Relaxed structures from a DFT study of the reaction O-H* + Zr(OMe)4 → O-Zr(OMe)3* + MeOH (first ligand exchange) on hydroxylated monoclinic ZrO2(-111), with 4.5 bridging OH per nm²

They can include metastable forms, forms that only their symmetry keeps from distorting, and reference structures, such as a clean host or a free molecule. Many lattices were held, and may come from another functional. Learned potentials proposed many of the starting structures, and made any amorphous part.

A slab (4 C, 24 H, 82 O and 37 Zr atoms), relaxed in r2SCAN+rVV10 with the first 45 atoms held:
147
Lattice="11.9703 0 0 -4.9808 11.1149 0 0 0 27.5" pbc="T T F"
H 0.136 2.003 6.001
H 6.455 5.707 6.001
H 0.808 9.414 6
H 7.439 2.71 6.131
H 1.79 6.416 6.131
H -3.862 10.115 6.135
O -0.314 2.757 6.399
O 6.005 6.461 6.4
O 0.357 10.167 6.4
O 7.946 3.331 6.665
O 2.297 7.037 6.664
O -3.355 10.739 6.665
O 10.665 0.424 7.316
O 5.014 4.129 7.315
O -0.636 7.834 7.316
O 4.15 0.677 7.63
O 8.146 0.699 7.563
Zr 9.684 2.355 7.648
O -1.501 4.382 7.631
O 2.496 4.404 7.561
Zr 4.033 6.059 7.648
O -3.154 8.109 7.562
O 4.819 8.087 7.63
Zr -1.617 9.764 7.648
Zr 3.741 2.632 8.046
Zr -1.91 6.337 8.046
Zr 4.411 10.042 8.046
Zr 6.226 0.108 8.101
Zr 0.575 3.813 8.1
Zr 6.894 7.518 8.101
O 1.75 2.014 8.175
O 8.07 5.719 8.178
O 2.42 9.424 8.178
Zr 0.501 0.4 8.405
Zr 6.821 4.106 8.405
Zr 1.17 7.811 8.405
O 5.89 2.14 8.743
O 0.24 5.845 8.743
O 6.559 9.55 8.743
O -0.659 2.231 9.026
O 5.661 5.936 9.027
O 0.01 9.641 9.027
O 8.57 3.07 9.241
O 2.919 6.775 9.241
O -2.731 10.48 9.24
O 3.795 3.002 9.991
O -1.85 6.731 9.991
O 4.47 10.432 9.977
O 6.671 0.198 10.314
O 1.033 3.889 10.327
O 7.362 7.601 10.319
O 0.25 0.315 10.546
O 6.565 4.025 10.547
O 0.908 7.727 10.549
Zr 5.558 2.035 10.845
Zr 6.234 9.435 10.833
Zr -0.104 5.744 10.874
O -1.411 4.167 11.004
O 4.92 7.873 11.009
O 4.245 0.462 11.058
Zr -0.281 2.336 11.166
Zr 6.044 6.05 11.17
Zr 0.396 9.744 11.179
Zr 8.616 3.563 11.262
Zr 2.97 7.258 11.254
Zr -2.678 10.956 11.278
O 9.739 1.733 11.418
O 4.094 5.428 11.412
O -1.555 9.144 11.456
Zr 8.42 0.167 11.563
Zr 2.772 3.865 11.581
Zr -2.849 7.552 11.604
O 1.79 1.851 11.909
O 8.098 5.588 11.904
O 2.459 9.289 11.857
O 7.295 1.997 12.106
O 1.662 5.699 12.099
O -4.005 9.401 12.103
O 4.549 2.898 12.443
O 5.197 10.306 12.406
O -1.12 6.578 12.465
O -0.215 2.85 13.18
O 6.088 6.527 13.199
O 0.456 10.21 13.218
O 8.982 3.643 13.393
O 3.353 7.364 13.388
O -2.332 11.04 13.533
O 8.099 0.054 13.668
O 2.446 3.762 13.681
O -3.159 7.496 13.728
Zr 1.517 1.797 14.041
Zr 7.824 5.501 14.046
Zr 2.215 9.167 14.003
O 0.915 7.581 14.178
O 0.233 0.197 14.262
Zr 7.794 2.095 14.324
O 6.591 3.89 14.283
Zr 2.092 5.791 14.31
Zr -3.629 9.487 14.303
Zr 5.221 10.673 14.341
Zr 4.59 3.302 14.378
Zr -1.044 6.962 14.499
O 6.411 8.893 14.712
O 9.83 1.519 14.812
Zr -1.347 3.561 14.759
O 0.165 5.175 14.762
O 4.173 5.235 14.817
Zr 4.965 7.254 14.792
Zr -0.545 11.08 14.822
O 5.85 1.52 14.859
O 3.328 1.787 15.099
O -2.342 5.438 15.095
O -1.593 9.024 15.101
O 3.975 9.182 15.139
O 1.163 9.936 15.702
O 0.354 2.585 15.766
O 6.731 6.337 15.753
O 8.643 3.133 16.046
O 2.924 6.859 16.017
H 0.1 1.822 16.3
H 8.175 3.885 16.43
H 7.294 6.878 16.352
H 2.444 7.609 16.389
O -3.639 9.911 16.454
H 1.581 10.339 16.468
O -0.701 7.213 16.694
H 7.514 9.555 16.822
O -1.082 10.861 16.919
Zr -1.902 8.854 17.217
H -0.811 5.267 17.41
H 0.808 5.996 17.409
H 2.6 1.258 17.514
C -0.254 6.196 17.579
O 8.476 7.611 17.592
C 3.555 0.806 17.801
H 4.323 1.587 17.774
H 8.833 5.597 17.943
C 8.489 6.5 18.466
H -0.402 6.508 18.618
H 3.479 0.421 18.824
H 7.477 6.311 18.846
O -1.198 8.964 19.043
H -2.82 6.671 19.325
H 0.388 10.225 19.451
H 0.665 8.506 19.8
C -0.088 9.305 19.821
H -0.385 9.468 20.863

A slab (4 C, 24 H, 82 O and 37 Zr atoms), relaxed in r2SCAN+rVV10 with the first 45 atoms held:
147
Lattice="11.9703 0 0 -4.9808 11.1149 0 0 0 27.5" pbc="T T F"
H 0.136 2.003 6.001
H 6.455 5.707 6.001
H 0.808 9.414 6
H 7.439 2.71 6.131
H 1.79 6.416 6.131
H -3.862 10.115 6.135
O -0.314 2.757 6.399
O 6.005 6.461 6.4
O 0.357 10.167 6.4
O 7.946 3.331 6.665
O 2.297 7.037 6.664
O -3.355 10.739 6.665
O 10.665 0.424 7.316
O 5.014 4.129 7.315
O -0.636 7.834 7.316
O 4.15 0.677 7.63
O 8.146 0.699 7.563
Zr 9.684 2.355 7.648
O -1.501 4.382 7.631
O 2.496 4.404 7.561
Zr 4.033 6.059 7.648
O -3.154 8.109 7.562
O 4.819 8.087 7.63
Zr -1.617 9.764 7.648
Zr 3.741 2.632 8.046
Zr -1.91 6.337 8.046
Zr 4.411 10.042 8.046
Zr 6.226 0.108 8.101
Zr 0.575 3.813 8.1
Zr 6.894 7.518 8.101
O 1.75 2.014 8.175
O 8.07 5.719 8.178
O 2.42 9.424 8.178
Zr 0.501 0.4 8.405
Zr 6.821 4.106 8.405
Zr 1.17 7.811 8.405
O 5.89 2.14 8.743
O 0.24 5.845 8.743
O 6.559 9.55 8.743
O -0.659 2.231 9.026
O 5.661 5.936 9.027
O 0.01 9.641 9.027
O 8.57 3.07 9.241
O 2.919 6.775 9.241
O -2.731 10.48 9.24
O 3.792 2.999 9.99
O -1.852 6.737 9.994
O 4.47 10.427 9.977
O 6.673 0.197 10.306
O 1.031 3.89 10.328
O 7.362 7.596 10.318
O 0.25 0.317 10.544
O 6.567 4.025 10.547
O 0.909 7.725 10.545
Zr 5.555 2.03 10.843
Zr 6.244 9.434 10.839
Zr -0.11 5.749 10.877
O -1.409 4.169 11.008
O 4.924 7.874 11.027
O 4.244 0.461 11.058
Zr -0.281 2.335 11.164
Zr 6.047 6.048 11.168
Zr 0.402 9.742 11.161
Zr 8.617 3.561 11.257
Zr 2.972 7.253 11.251
Zr -2.684 10.946 11.287
O 9.736 1.738 11.405
O 4.09 5.424 11.404
O -1.544 9.144 11.455
Zr 8.426 0.166 11.56
Zr 2.769 3.863 11.583
Zr -2.85 7.567 11.618
O 2.468 9.283 11.85
O 1.784 1.846 11.916
O 8.107 5.593 11.901
O 7.296 1.991 12.103
O 1.657 5.701 12.105
O -4.002 9.399 12.092
O 4.544 2.894 12.441
O 5.219 10.345 12.405
O -1.119 6.583 12.476
O -0.223 2.825 13.187
O 6.084 6.483 13.198
O 0.483 10.233 13.188
O 8.984 3.64 13.386
O 3.35 7.359 13.39
O -2.36 11.033 13.536
O 8.105 0.045 13.666
O 2.433 3.756 13.681
O -3.143 7.504 13.758
Zr 1.514 1.789 14.048
Zr 7.831 5.486 14.027
Zr 2.221 9.164 13.997
O 0.914 7.585 14.204
Zr 7.799 2.087 14.313
O 6.596 3.875 14.269
Zr 2.086 5.784 14.319
Zr 5.224 10.657 14.349
O 0.243 0.183 14.415
Zr 4.594 3.301 14.372
Zr -3.648 9.474 14.41
Zr -1.047 6.968 14.509
O 6.367 8.844 14.583
O 9.827 1.517 14.81
Zr -1.352 3.553 14.766
O 0.159 5.182 14.792
O 4.162 5.224 14.81
Zr 4.956 7.249 14.773
Zr -0.533 11.08 14.758
O 5.862 1.517 14.863
O 3.333 1.786 15.087
O -2.351 5.428 15.089
O -1.478 9.07 15.07
O 3.967 9.181 15.15
O 6.7 6.277 15.746
O 1.179 9.938 15.695
O 0.348 2.595 15.783
O 8.646 3.133 16.045
O 2.925 6.845 16.022
H 0.072 1.805 16.266
H 8.179 3.897 16.408
H 7.251 6.658 16.449
H 2.443 7.595 16.393
H 1.651 10.429 16.374
O -3.644 9.536 16.472
O -0.92 7.212 16.751
O -1.003 10.929 16.911
Zr -1.867 9.038 17.168
H 0.079 5.53 17.402
H 7.785 8.295 17.508
H 2.972 1.488 17.613
H -1.69 5.489 17.607
H 4.744 1.57 17.681
C -0.8 6.129 17.66
C 3.879 0.91 17.811
O 8.267 7.5 17.86
H -0.69 6.505 18.684
H 3.864 0.537 18.839
O -1.61 9.124 19.121
C 7.919 7.213 19.218
H 6.928 6.752 19.262
H 8.661 6.513 19.602
H 7.94 8.122 19.824
C -1.115 9.184 20.42
H -0.233 8.54 20.539
H -0.82 10.208 20.689
H -1.873 8.855 21.144

A slab (4 C, 24 H, 82 O and 37 Zr atoms), relaxed in r2SCAN+rVV10 with the first 45 atoms held:
147
Lattice="11.9703 0 0 -4.9808 11.1149 0 0 0 27.5" pbc="T T F"
H 0.136 2.003 6.001
H 6.455 5.707 6.001
H 0.808 9.414 6
H 7.439 2.711 6.131
H 1.79 6.416 6.131
H -3.862 10.115 6.135
O -0.314 2.757 6.399
O 6.005 6.461 6.4
O 0.357 10.167 6.4
O 7.946 3.331 6.665
O 2.297 7.037 6.664
O -3.355 10.739 6.665
O 10.665 0.424 7.316
O 5.014 4.129 7.315
O -0.636 7.834 7.316
O 4.149 0.677 7.63
O 8.146 0.699 7.563
Zr 9.684 2.355 7.648
O -1.501 4.382 7.631
O 2.496 4.404 7.561
Zr 4.033 6.059 7.648
O -3.155 8.109 7.562
O 4.819 8.087 7.63
Zr -1.617 9.764 7.647
Zr 3.741 2.632 8.046
Zr -1.91 6.337 8.046
Zr 4.411 10.042 8.046
Zr 6.226 0.108 8.101
Zr 0.575 3.813 8.1
Zr 6.894 7.518 8.101
O 1.751 2.014 8.175
O 8.07 5.719 8.178
O 2.42 9.424 8.178
Zr 0.501 0.4 8.405
Zr 6.821 4.106 8.405
Zr 1.17 7.811 8.405
O 5.89 2.14 8.743
O 0.24 5.845 8.743
O 6.559 9.55 8.743
O -0.659 2.231 9.026
O 5.661 5.936 9.027
O 0.01 9.641 9.027
O 8.57 3.07 9.241
O 2.919 6.775 9.241
O -2.731 10.48 9.241
O 3.794 3.002 9.99
O -1.848 6.729 9.994
O 4.471 10.434 9.977
O 6.672 0.199 10.313
O 1.032 3.892 10.327
O 7.362 7.602 10.32
O 0.249 0.316 10.546
O 6.563 4.024 10.546
O 0.909 7.725 10.548
Zr 5.558 2.035 10.845
Zr 6.234 9.438 10.835
Zr -0.105 5.746 10.877
O -1.409 4.167 11.007
O 4.92 7.874 11.006
O 4.246 0.462 11.053
Zr -0.282 2.336 11.17
Zr 6.045 6.05 11.168
Zr 0.397 9.743 11.176
Zr 8.617 3.564 11.261
Zr 2.972 7.26 11.253
Zr -2.676 10.959 11.276
O 9.739 1.734 11.418
O 4.093 5.427 11.411
O -1.553 9.144 11.455
Zr 8.421 0.167 11.563
Zr 2.771 3.864 11.58
Zr -2.847 7.551 11.607
O 1.786 1.855 11.907
O 8.098 5.588 11.899
O 2.461 9.29 11.854
O 7.295 1.999 12.104
O 1.661 5.699 12.103
O -3.999 9.404 12.096
O 4.539 2.892 12.445
O 5.19 10.305 12.409
O -1.115 6.575 12.478
O -0.224 2.845 13.19
O 6.086 6.52 13.193
O 0.459 10.206 13.212
O 8.975 3.652 13.391
O 3.354 7.37 13.385
O -2.318 11.058 13.525
O 8.096 0.054 13.67
O 2.441 3.759 13.684
O -3.163 7.488 13.724
Zr 1.514 1.788 14.041
Zr 7.824 5.503 14.043
Zr 2.218 9.17 14.002
O 0.224 0.199 14.216
O 0.913 7.583 14.172
Zr 7.784 2.101 14.313
O 6.581 3.895 14.284
Zr 2.093 5.799 14.301
Zr -3.644 9.49 14.286
Zr 5.218 10.68 14.347
Zr 4.58 3.301 14.378
Zr -1.043 6.969 14.515
O 6.41 8.889 14.671
O 5.833 1.522 14.817
O 9.825 1.532 14.791
Zr -1.358 3.549 14.771
O 0.183 5.187 14.83
O 4.168 5.237 14.815
Zr 4.969 7.257 14.786
Zr -0.545 11.079 14.807
O -2.333 5.433 15.099
O -1.614 9.021 15.09
O 3.977 9.182 15.142
O 3.304 1.802 15.156
O 6.727 6.346 15.745
O 1.147 9.933 15.686
O 0.37 2.579 15.772
O 8.632 3.134 16.041
O 2.923 6.86 16.016
H 0.887 3.203 16.294
H 7.293 6.913 16.321
H 8.163 3.886 16.426
H 2.45 7.614 16.39
O -3.594 10.02 16.382
H 1.501 10.297 16.502
O -0.694 7.277 16.728
H 11.829 0.233 16.782
O -0.985 10.887 16.925
H 3.503 0.557 17.188
Zr -1.935 8.9 17.212
H 6.514 9.623 17.2
C 7.272 10.414 17.177
H -0.785 5.355 17.504
H 0.832 6.101 17.469
O 8.466 7.628 17.499
C -0.233 6.293 17.64
H 8.828 5.628 17.915
H -4.377 10.607 18.209
C 8.455 6.54 18.401
H 7.431 6.349 18.744
H -0.375 6.634 18.672
O -1.442 9.088 19.091
H -2.89 6.742 19.281
H -0.272 10.651 19.751
C -0.679 9.69 20.094
H 0.16 9.047 20.387
H -1.294 9.871 20.984

A slab (4 C, 24 H, 82 O and 37 Zr atoms), relaxed in r2SCAN+rVV10 with the first 45 atoms held:
147
Lattice="11.9703 0 0 -4.9808 11.1149 0 0 0 27.5" pbc="T T F"
H 0.136 2.003 6.001
H 6.455 5.707 6.001
H 0.808 9.414 6
H 7.439 2.711 6.131
H 1.79 6.416 6.131
H -3.862 10.115 6.135
O -0.314 2.757 6.399
O 6.005 6.461 6.4
O 0.357 10.167 6.4
O 7.946 3.331 6.665
O 2.297 7.037 6.664
O -3.355 10.739 6.665
O 10.665 0.424 7.316
O 5.014 4.129 7.315
O -0.636 7.834 7.316
O 4.149 0.677 7.63
O 8.146 0.699 7.563
Zr 9.684 2.355 7.648
O -1.501 4.382 7.631
O 2.496 4.404 7.561
Zr 4.033 6.059 7.648
O -3.155 8.109 7.562
O 4.819 8.087 7.63
Zr -1.617 9.764 7.647
Zr 3.741 2.632 8.046
Zr -1.91 6.337 8.046
Zr 4.411 10.042 8.046
Zr 6.226 0.108 8.101
Zr 0.575 3.813 8.1
Zr 6.894 7.518 8.101
O 1.751 2.014 8.175
O 8.07 5.719 8.178
O 2.42 9.424 8.178
Zr 0.501 0.4 8.405
Zr 6.821 4.106 8.405
Zr 1.17 7.811 8.405
O 5.89 2.14 8.743
O 0.24 5.845 8.743
O 6.559 9.55 8.743
O -0.659 2.231 9.026
O 5.661 5.936 9.027
O 0.01 9.641 9.027
O 8.57 3.07 9.241
O 2.919 6.775 9.241
O -2.731 10.48 9.241
O 3.794 3.002 9.991
O -1.848 6.729 9.994
O 4.471 10.434 9.977
O 6.672 0.199 10.313
O 1.032 3.891 10.328
O 7.362 7.602 10.32
O 0.249 0.316 10.546
O 6.563 4.024 10.546
O 0.909 7.725 10.548
Zr 5.558 2.035 10.845
Zr 6.233 9.438 10.835
Zr -0.105 5.745 10.876
O -1.409 4.167 11.007
O 4.92 7.874 11.007
O 4.246 0.462 11.054
Zr -0.282 2.336 11.17
Zr 6.045 6.049 11.168
Zr 0.397 9.743 11.176
Zr 8.617 3.564 11.261
Zr 2.972 7.26 11.253
Zr -2.676 10.959 11.276
O 9.739 1.734 11.419
O 4.092 5.427 11.411
O -1.553 9.144 11.455
Zr 8.421 0.167 11.563
Zr 2.771 3.864 11.581
Zr -2.847 7.551 11.607
O 1.787 1.854 11.907
O 8.098 5.588 11.899
O 2.461 9.29 11.854
O 7.295 1.999 12.104
O 1.661 5.699 12.103
O -3.999 9.403 12.096
O 4.539 2.892 12.445
O 5.19 10.305 12.408
O -1.115 6.574 12.478
O -0.224 2.845 13.19
O 6.085 6.518 13.194
O 0.459 10.205 13.213
O 8.975 3.652 13.391
O 3.354 7.37 13.386
O -2.318 11.057 13.526
O 8.096 0.054 13.67
O 2.442 3.759 13.685
O -3.163 7.488 13.724
Zr 1.514 1.787 14.042
Zr 7.824 5.503 14.043
Zr 2.218 9.17 14.002
O 0.224 0.199 14.217
O 0.913 7.583 14.173
Zr 7.784 2.101 14.313
O 6.582 3.895 14.286
Zr 2.094 5.799 14.301
Zr -3.644 9.49 14.286
Zr 5.218 10.679 14.347
Zr 4.58 3.301 14.379
Zr -1.043 6.968 14.514
O 6.41 8.889 14.669
O 5.834 1.521 14.818
O 9.825 1.532 14.791
Zr -1.358 3.549 14.771
O 0.183 5.187 14.83
O 4.168 5.236 14.816
Zr 4.969 7.258 14.787
Zr -0.545 11.078 14.808
O -2.334 5.432 15.099
O -1.614 9.02 15.091
O 3.977 9.182 15.142
O 3.304 1.802 15.157
O 6.728 6.347 15.746
O 1.148 9.931 15.688
O 0.37 2.578 15.772
O 8.632 3.133 16.041
O 2.925 6.861 16.016
H 0.885 3.204 16.294
H 7.293 6.913 16.326
H 8.162 3.884 16.424
H 2.452 7.616 16.388
O -3.596 10.016 16.383
H 1.509 10.303 16.497
O -0.697 7.274 16.725
H 11.833 0.233 16.79
O -0.986 10.886 16.925
H 3.503 0.557 17.189
Zr -1.934 8.898 17.212
H 6.505 9.621 17.186
C 7.269 10.408 17.177
H -0.783 5.357 17.516
H 0.835 6.099 17.455
O 8.466 7.63 17.511
C -0.227 6.295 17.638
H 8.813 5.624 17.909
H -4.385 10.586 18.213
C 8.461 6.537 18.408
H -0.354 6.645 18.669
H 7.443 6.358 18.773
O -1.406 9.072 19.085
H -2.862 6.727 19.275
H -0.116 10.572 19.664
C -0.563 9.642 20.042
H 0.249 8.953 20.307
H -1.123 9.872 20.956

A slab (4 C, 24 H, 82 O and 37 Zr atoms), relaxed in r2SCAN+rVV10 with the first 45 atoms held:
147
Lattice="11.9703 0 0 -4.9808 11.1149 0 0 0 27.5" pbc="T T F"
H 0.136 2.003 6.001
H 6.455 5.707 6.001
H 0.808 9.414 6
H 7.439 2.711 6.131
H 1.79 6.416 6.131
H -3.862 10.115 6.135
O -0.314 2.757 6.399
O 6.005 6.461 6.4
O 0.357 10.167 6.4
O 7.946 3.331 6.665
O 2.297 7.037 6.664
O -3.355 10.739 6.665
O 10.665 0.424 7.316
O 5.014 4.129 7.315
O -0.636 7.834 7.316
O 4.149 0.677 7.63
O 8.146 0.699 7.563
Zr 9.684 2.355 7.648
O -1.501 4.382 7.631
O 2.496 4.404 7.561
Zr 4.033 6.059 7.648
O -3.155 8.109 7.562
O 4.819 8.087 7.63
Zr -1.617 9.764 7.647
Zr 3.741 2.632 8.046
Zr -1.91 6.337 8.046
Zr 4.411 10.042 8.046
Zr 6.226 0.108 8.101
Zr 0.575 3.813 8.1
Zr 6.894 7.518 8.101
O 1.751 2.014 8.175
O 8.07 5.719 8.178
O 2.42 9.424 8.178
Zr 0.501 0.4 8.405
Zr 6.821 4.106 8.405
Zr 1.17 7.811 8.405
O 5.89 2.14 8.743
O 0.24 5.845 8.743
O 6.559 9.55 8.743
O -0.659 2.231 9.026
O 5.661 5.936 9.027
O 0.01 9.641 9.027
O 8.57 3.07 9.241
O 2.919 6.775 9.241
O -2.731 10.48 9.241
O 3.801 3.024 9.976
O -1.853 6.708 9.989
O 4.471 10.435 9.993
O 6.692 0.19 10.319
O 1.021 3.904 10.312
O 7.354 7.596 10.327
O 0.238 0.318 10.547
O 6.569 4.02 10.547
O 0.916 7.731 10.546
Zr 5.562 2.026 10.835
Zr -0.087 5.739 10.843
Zr 6.218 9.453 10.875
O 4.25 0.463 11.002
O 4.914 7.873 11.005
O -1.407 4.167 11.053
Zr -0.278 2.336 11.179
Zr 6.042 6.041 11.169
Zr 0.394 9.755 11.17
Zr 8.621 3.545 11.279
Zr 2.971 7.27 11.262
Zr -2.679 10.968 11.251
O 4.091 5.438 11.418
O -1.556 9.134 11.414
O 9.746 1.733 11.457
Zr 8.451 0.138 11.606
Zr 2.77 3.873 11.563
Zr -2.875 7.569 11.578
O 1.788 1.882 11.853
O 8.11 5.557 11.909
O 2.449 9.295 11.903
O 7.297 1.987 12.1
O 1.647 5.704 12.104
O -3.986 9.408 12.097
O 4.518 2.887 12.41
O -1.104 6.6 12.438
O 5.205 10.279 12.474
O -0.21 2.809 13.216
O 6.098 6.551 13.187
O 0.442 10.238 13.197
O 3.331 7.357 13.39
O -2.289 11.077 13.383
O 8.978 3.629 13.534
O 8.144 0.084 13.731
O 2.448 3.764 13.669
O -3.204 7.47 13.678
Zr 1.55 1.765 13.999
Zr 7.827 5.49 14.041
Zr 2.18 9.207 14.047
O 0.251 0.178 14.166
O 6.546 3.9 14.207
Zr 7.671 2.075 14.297
Zr 4.553 3.273 14.344
Zr 2.141 5.808 14.315
O 0.936 7.6 14.27
Zr -3.547 9.506 14.294
Zr -1.066 7.007 14.37
Zr 5.291 10.672 14.507
O 5.744 1.491 14.722
Zr -1.213 3.673 14.821
O 4.177 5.239 14.792
Zr 4.97 7.257 14.771
O -1.477 8.942 14.815
O 6.509 8.895 14.811
Zr -0.68 10.963 14.792
O 0.192 5.233 14.851
O 9.717 1.613 15.1
O 3.307 1.775 15.138
O -2.335 5.502 15.109
O 3.993 9.138 15.095
O 0.496 2.53 15.693
O 1.083 10.042 15.749
O 6.696 6.29 15.765
O 2.983 6.844 16.041
O -2.721 10.567 16.013
H 7.214 6.896 16.307
H 1.649 10.595 16.339
H 1.785 0.207 16.384
O 7.698 2.535 16.427
H 2.515 7.595 16.427
H 0.892 2.904 16.483
O 5.637 10.942 16.713
H 6.855 2.287 16.823
O 10.257 3.456 16.931
Zr 9.402 1.461 17.219
H 7.16 9.755 17.44
O 7.807 0.203 17.542
H 5.542 9.009 17.46
H 8.873 4.87 17.559
C 6.095 9.945 17.61
H -1.393 5.356 17.696
C 9.882 4.516 17.799
H 3.202 9.313 17.929
C 2.835 10.219 18.431
H 5.949 10.269 18.647
H 9.901 4.165 18.836
H 1.818 10.02 18.792
O 9.984 1.569 19.081
H 3.474 10.412 19.303
H -0.436 2.696 19.849
C 10.847 1.885 20.13
H 11.451 1.013 20.413
H 10.281 2.206 21.013

A slab (4 C, 24 H, 82 O and 37 Zr atoms), relaxed in r2SCAN+rVV10 with the first 45 atoms held:
147
Lattice="11.9703 0 0 -4.9808 11.1149 0 0 0 27.5" pbc="T T F"
H 0.136 2.003 6.001
H 6.455 5.707 6.001
H 0.808 9.414 6
H 7.439 2.71 6.131
H 1.79 6.416 6.131
H -3.862 10.115 6.135
O -0.314 2.757 6.399
O 6.005 6.461 6.4
O 0.357 10.167 6.4
O 7.946 3.331 6.665
O 2.297 7.037 6.664
O -3.355 10.739 6.665
O 10.665 0.424 7.316
O 5.014 4.129 7.315
O -0.636 7.834 7.316
O 4.15 0.677 7.63
O 8.146 0.699 7.563
Zr 9.684 2.355 7.648
O -1.501 4.382 7.631
O 2.496 4.404 7.561
Zr 4.033 6.059 7.648
O -3.154 8.109 7.562
O 4.819 8.087 7.63
Zr -1.617 9.764 7.648
Zr 3.741 2.632 8.046
Zr -1.91 6.337 8.046
Zr 4.411 10.042 8.046
Zr 6.226 0.108 8.101
Zr 0.575 3.813 8.1
Zr 6.894 7.518 8.101
O 1.75 2.014 8.175
O 8.07 5.719 8.178
O 2.42 9.424 8.178
Zr 0.501 0.4 8.405
Zr 6.821 4.106 8.405
Zr 1.17 7.811 8.405
O 5.89 2.14 8.743
O 0.24 5.845 8.743
O 6.559 9.55 8.743
O -0.659 2.231 9.026
O 5.661 5.936 9.027
O 0.01 9.641 9.027
O 8.57 3.07 9.241
O 2.919 6.775 9.241
O -2.731 10.48 9.24
O 3.794 3.002 9.991
O -1.848 6.728 9.993
O 4.471 10.434 9.977
O 6.672 0.198 10.313
O 1.032 3.891 10.328
O 7.363 7.602 10.32
O 0.25 0.316 10.546
O 6.563 4.024 10.546
O 0.909 7.726 10.548
Zr 5.558 2.035 10.845
Zr 6.233 9.438 10.835
Zr -0.104 5.745 10.876
O -1.409 4.167 11.008
O 4.92 7.874 11.007
O 4.246 0.462 11.054
Zr -0.282 2.336 11.17
Zr 6.045 6.049 11.168
Zr 0.397 9.743 11.177
Zr 8.616 3.564 11.261
Zr 2.972 7.26 11.253
Zr -2.676 10.959 11.276
O 9.739 1.734 11.419
O 4.093 5.427 11.412
O -1.553 9.144 11.455
Zr 8.422 0.167 11.564
Zr 2.771 3.863 11.582
Zr -2.847 7.551 11.607
O 1.787 1.854 11.908
O 8.099 5.588 11.899
O 2.461 9.289 11.855
O 7.295 1.999 12.105
O 1.661 5.699 12.103
O -3.999 9.403 12.096
O 4.54 2.891 12.446
O 5.19 10.305 12.409
O -1.113 6.575 12.478
O -0.224 2.843 13.19
O 6.087 6.518 13.193
O 0.459 10.204 13.214
O 8.975 3.651 13.391
O 3.355 7.37 13.386
O -2.319 11.056 13.526
O 8.096 0.054 13.671
O 2.442 3.759 13.685
O -3.163 7.488 13.724
Zr 1.514 1.787 14.042
Zr 7.824 5.503 14.043
Zr 2.219 9.17 14.003
O 0.224 0.199 14.221
O 0.915 7.582 14.175
Zr 7.785 2.101 14.315
O 6.583 3.894 14.288
Zr 2.096 5.799 14.302
Zr -3.644 9.489 14.287
Zr 5.218 10.679 14.348
Zr 4.581 3.3 14.38
Zr -1.041 6.968 14.515
O 6.41 8.888 14.67
O 5.833 1.521 14.818
O 9.825 1.532 14.793
Zr -1.357 3.549 14.771
O 0.184 5.187 14.831
O 4.169 5.236 14.814
Zr 4.97 7.258 14.787
Zr -0.546 11.077 14.808
O -2.332 5.432 15.098
O -1.614 9.019 15.092
O 3.977 9.182 15.143
O 3.304 1.801 15.157
O 6.729 6.346 15.745
O 1.146 9.931 15.688
O 0.371 2.58 15.773
O 8.634 3.136 16.041
O 2.931 6.861 16.016
H 0.889 3.21 16.287
H 7.295 6.914 16.322
H 8.165 3.889 16.423
H 2.462 7.619 16.387
O -3.597 10.012 16.386
H 1.501 10.292 16.505
O -0.695 7.272 16.727
H 11.831 0.228 16.793
O -0.986 10.883 16.926
H 3.507 0.555 17.195
Zr -1.934 8.896 17.212
H 6.501 9.615 17.182
C 7.265 10.402 17.178
H -0.759 5.346 17.495
H 0.846 6.115 17.466
O 8.467 7.623 17.501
C -0.222 6.292 17.636
H 8.863 5.622 17.88
H -4.392 10.576 18.215
C 8.471 6.517 18.382
H 7.448 6.302 18.715
H -0.37 6.626 18.669
O -1.411 9.067 19.087
H -2.883 6.714 19.27
H -0.055 10.516 19.644
C -0.557 9.624 20.042
H 0.212 8.902 20.345
H -1.122 9.914 20.936
